The Sr-C pair (Sr_{Zr}–C_{O}) in monoclinic O2Zr (charge 0, on the O site with 3 Zr at 2.05 to 2.16 Å, atom: Sr with 6 O at 2.29 to 2.56 Å and 1 C at 2.76 Å, part of the defect) was studied in PBEsol ΔSCF on r2SCAN geometries (remark: such values missed their lab check, which had only other elements), where its ΔEB(Sr 3d) relative to Sr_Zr (q = -2) equals 1.04 eV. The vacancy-Sr pair (V_{O}–Sr_{La}) in hexagonal La2O3 (charge -1, on the O site with 6 La at 2.73 Å, atom: Sr with 6 O at 2.42 to 2.88 Å, part of the defect) was studied in r2SCAN ΔSCF (remark: such values missed their lab check, which had only other elements), where its ΔEB(Sr 3d) relative to Sr_La (q = -1) equals -0.38 eV, its initial-state component of the Sr 3d XPS chemical shift, referenced to strontium substituting for lanthanum in the -1 charge state equals -0.09 eV and its final-state component of the Sr 3d CLS (vs. Sr_La with q = -1) equals -0.29 eV.